Computed values

Q: What does transition-state theory on ωB97M-V//r2SCAN+rVV10 give for HfCl4 adsorbed on a full inhibitor layer of hexafluoroacetylacetone (enol) (bound by Hhfac + OH* → C5HO2F6* + H2O; 2.5 per nm²), less one molecule per cell, on amorphous HfO2 with 6.7 OH/nm² (10 Pa gas pressure, 1.19 nm² cell) (remark: not checked against measurements; one patch of a glass that a learned potential made; the reference layer relaxed to a lower form; with estimated vibrations)?
A: The log10 θ_mol,eq (fractional, non-reactive) at 250 °C is 0.0.

Q: What does r2SCAN+rVV10 give for (cyclopentadienyl)trimethoxohafnium adsorbed on a full inhibitor layer of acetylacetone (enol) (bound by Hacac → C5H7O2* + ½ H2; 2.7 per nm²), less one molecule per cell, on bare (111) face of copper (1.48 nm² surface unit cell) (remark: not checked against measurements; the inhibitors move aside, over an unknown barrier)?
A: The molecular E_ads, negative for exothermic adsorption is -0.93 eV.

Q: What does transition-state theory on r2SCAN+rVV10 give for the reaction Ta(NtBu)(NMe2)3 → C10H26N4Ta* + H* (by C-H scission; Ta(NtBu)(NMe2)3 = (tert-butylimido)tris(dimethylamido)tantalum) at a full inhibitor layer of butanethiol (bound by BuSH → C4H9S* + ½ H2; 5.7 per nm²), less one molecule per cell, on bare (0001) face of ruthenium (10 Pa gas pressure, 1.57 nm² cell) (remark: not checked against measurements; an unconfirmed saddle; with estimated vibrations)?
A: The Arrhenius activation energy of the reaction from the adsorbed state at 250 °C is 2.02 eV, the log10 of the pre-exponential factor for the reaction from the adsorbed state in s⁻¹ at 250 °C is 8.8, the log10 of the forward rate constant from the adsorbed state (s⁻¹) at 250 °C is -10.6, the log10(k_−1/s⁻¹) for the reverse step at 250 °C is 8.1 and the log10 of the reaction probability per surface collision at 250 °C is -24.0.

Task: estimate the transition-state theory on optB88-vdW//r2SCAN+rVV10 result for trichloro(cyclopentadienyl)hafnium adsorbed on a full inhibitor layer of butanethiol (bound by BuSH → C4H9S* + ½ H2; 6.1 per nm²), less one molecule per cell, on bare (110) face of tungsten (1.48 nm² surface unit cell) (remark: not checked against measurements; the reference layer relaxed to a lower form; with estimated vibrations).
Answer: log10 of the molecular desorption rate constant in s⁻¹ at 150 °C 11.3 and log10 of the molecular desorption rate constant in s⁻¹ at 250 °C 12.5

Q: What does transition-state theory on rev-vdW-DF2//r2SCAN+rVV10 give for the reaction Co(CO)2* + H2 → Co(CO)(H2)* + CO on TiN(111), with a full layer of O in the places of the next N, and H on one O in three, carrying the product of O-H* + CoCp(CO)2 → O-Co(CO)2* + CpH (10 Pa gas pressure, 0.93 nm² cell) (remark: not checked against measurements; includes a rearrangement of the surface; the precursor's own reaction is doubtful)?
A: The Arrhenius activation energy of the reaction from the adsorbed state at 250 °C is 1.07 eV and the log10 of the forward rate constant from the adsorbed state (s⁻¹) at 250 °C is 2.4.

Task: estimate the transition-state theory on rev-vdW-DF2//r2SCAN+rVV10 result for the reaction [C7H17NO2Si]H* + Ru(EtCp)2 → [C7H17NO2Si]Ru(EtCp)* + EtCpH (Ru(EtCp)2 = bis(ethylcyclopentadienyl)ruthenium) at a full inhibitor layer of (3-aminopropyl)triethoxysilane (bound by APTES + H* → SiC7H18NO2* + C2H6O; 1.4 per nm²) on amorphous SiO2 with 4.1 OH/nm² (10 Pa gas pressure, 1.45 nm² cell) (remark: not checked against measurements; an unconfirmed saddle; one patch of a glass that a learned potential made; the separated products may be too high; the slab has a lower form; with estimated vibrations).
Answer: log10 of the net rate per site in s⁻¹ at 150 °C, for this reaction in the absence of competing ones -24.6, log10 of the net rate per site in s⁻¹ at 250 °C, for this reaction in the absence of competing ones -19.8 and log10 of the net rate per site in s⁻¹ at 350 °C, for this reaction in the absence of competing ones -17.1

Q: What does transition-state theory on r2SCAN+rVV10 give for the reaction O-H* + GaCl3 → O-GaCl2* + HCl at a full inhibitor layer of aniline (bound by aniline + OH* → C6H6N* + H2O; 4.5 per nm²) on amorphous Al2O3 with 7.2 OH per nm² (1.11 nm² cell, gas at 10 Pa) (remark: not checked against measurements; from a constrained structure, not a true saddle; one patch of a glass that a learned potential made; the slab has a lower form; the top may be a constrained point on the way into the layer; with estimated vibrations)?
A: The Arrhenius activation energy of the reaction from the adsorbed state at 250 °C is 1.58 eV, the log10 of the pre-exponential factor for the reaction from the adsorbed state in s⁻¹ at 250 °C is 13.1, the log10 of the forward rate constant from the adsorbed state (s⁻¹) at 250 °C is -2.2, the log10(k_−1/s⁻¹) for the reverse step at 250 °C is 1.6 and the log10 of the reaction probability per surface collision at 250 °C is -15.8.

Task: estimate the transition-state theory on rev-vdW-DF2//r2SCAN+rVV10 result for the reaction [C4H9S]* + MoO2Cl2 → Cl* + [C4H9S]MoO2Cl at a full inhibitor layer of butanethiol (bound by BuSH → C4H9S* + ½ H2; 5.0 per nm²), less one molecule per cell, on molybdenum (110) surface with an ordered (2×1) oxygen adlayer in three-fold hollows at half-monolayer coverage (10 Pa gas pressure, 1.82 nm² cell) (remark: not checked against measurements; from a constrained structure, not a true saddle; the products lie above the transition state; the reference layer relaxed to a lower form; the top may be a constrained point on the way into the layer; with estimated vibrations).
Answer: Arrhenius activation energy of the reaction from the adsorbed state at 400 °C 0.19 eV, log10 of the forward rate constant from the adsorbed state (s⁻¹) at 400 °C 10.4, log10(k_−1/s⁻¹) for the reverse step at 400 °C 11.0 and log10 of the reaction probability per surface collision at 400 °C -4.7

Q: What does transition-state theory on r2SCAN+rVV10 give for HfCl4 adsorbed on a full inhibitor layer of butylphosphonic acid (bound by BuPO3H2 → PC4H10O3* + ½ H2; 5.2 per nm²) on clean distorted cubic-phase TaN(100) (1.54 nm² surface unit cell) (remark: not checked against measurements; includes a change in the slab's buckling; the ideal slab's distortion is peculiar to this cell; with estimated vibrations)?
A: The Arrhenius activation energy of molecular desorption at 250 °C is 0.41 eV, the log10 A (s⁻¹), molecular desorption, 250 °C is 16.5, the log10 of the molecular desorption rate constant in s⁻¹ at 150 °C is 11.5 and the log10 of the molecular desorption rate constant in s⁻¹ at 250 °C is 12.5.

Q: What does transition-state theory on optB88-vdW//r2SCAN+rVV10 give for H2 adsorbed on AlN(0001), with NH2 on three in four of the top Al atoms and NH3 on the rest, carrying the product of Mo(cht)(CO)3 → Mo(cht)(CO)2* + CO (10 Pa gas pressure, 1.00 nm² cell) (remark: not checked against measurements; the polar slab has an unscreened field)?
A: The log10 θ_mol,eq (fractional, non-reactive) at 250 °C is -6.8.

Q: What does transition-state theory on rev-vdW-DF2//r2SCAN+rVV10 give for the reaction Mo(CO)2(NO)* + H2 → MoH(CO)2(NO)* + H* (with that H on an atom that held the fragment) on β-Si3N4(0001) with 6.0 OH and 6.0 NH per nm², carrying the product of O-H* + Mo(MeCp)(CO)2(NO) → O-Mo(CO)2(NO)* + MeCpH (10 Pa gas pressure, 1.50 nm² cell) (remark: not checked against measurements; the precursor's own reaction is doubtful; the slab has a lower form; with estimated vibrations)?
A: The log10 of the forward rate constant from the adsorbed state (s⁻¹) at 250 °C is 3.3.

Q: What does transition-state theory on r2SCAN+rVV10 give for the reaction Ru(tmm)(CO)3 → C7H5O3Ru* + H* (by C-H scission, and then H2O leaves to the gas; Ru(tmm)(CO)3 = tricarbonyl(trimethylenemethane)ruthenium) at a full inhibitor layer of butylphosphonic acid (bound by BuPO3H2 → PC4H10O3* + H*; 2.8 per nm²) on (0001) surface of wurtzite CoO bearing 5.7 bridging OH groups per square nanometre, representing cobalt native oxide (10 Pa gas pressure, 1.40 nm² cell) (remark: not checked against measurements; from a constrained structure, not a true saddle; the highest top is that of the by-product's leaving; with estimated vibrations)?
A: The log10 of the pre-exponential factor for the reaction from the adsorbed state in s⁻¹ at 250 °C is 12.9 and the log10 of the forward rate constant from the adsorbed state (s⁻¹) at 250 °C is -18.1.

Q: What does transition-state theory on optB88-vdW//r2SCAN+rVV10 give for the reaction HfCp(NMe2)3 → Hf(C5H5)(NMe2)2* + NMe2* (HfCp(NMe2)3 = (cyclopentadienyl)tris(dimethylamido)hafnium) on bare (111) face of platinum (10 Pa gas pressure, 1.07 nm² cell) (remark: r2SCAN+rVV10 missed its lab check on sticking probabilities; crowded by its periodic images; its electronic state is in doubt; other bonds change too; the saddle covers only part of the step; the saddle may be that of another motion)?
A: The log10 of the forward rate constant from the adsorbed state (s⁻¹) at 250 °C is 10.0.

Q: What does transition-state theory on optB88-vdW//r2SCAN+rVV10 give for tricarbonyl(trimethylenemethane)ruthenium adsorbed on Si(100)-(2×1):OH,H (one pair per dimer, OH confined to one side of the dimer row) (1.18 nm² surface unit cell) (remark: not checked against measurements)?
A: The Arrhenius activation energy of molecular desorption at 250 °C is 0.57 eV, the log10 of the molecular desorption rate constant in s⁻¹ at 150 °C is 10.6, the log10 of the molecular desorption rate constant in s⁻¹ at 250 °C is 11.9 and the log10 of the molecular desorption rate constant in s⁻¹ at 350 °C is 12.7.

Task: estimate the r2SCAN+rVV10 result for the reaction MoO2(acac)* + H2 → MoHO2* + Hacac on amorphous WO3 with 4.1 OH per nm² (a model of tungsten's native oxide), carrying the product of MoO2(acac)2 → MoO2(acac)* + acac* (1.46 nm² surface unit cell) (remark: one patch of a glass that a learned potential made; the precursor's own reaction is doubtful).
Answer: Bader charge of the reacting Mo atom at the transition state 2.69 e

Task: estimate the transition-state theory on rev-vdW-DF2//r2SCAN+rVV10 result for tetrakis(dimethylamido)hafnium adsorbed on a full inhibitor layer of aniline (bound by aniline → C6H6N* + ½ H2; 3.0 per nm²) on bare (111) face of rhodium (10 Pa gas pressure, 0.99 nm² cell) (remark: not checked against measurements; its electronic state is in doubt; r2SCAN+rVV10's magnetism here may be an artefact; with estimated vibrations).
Answer: log10 θ_mol,eq (fractional, non-reactive) at 250 °C -6.9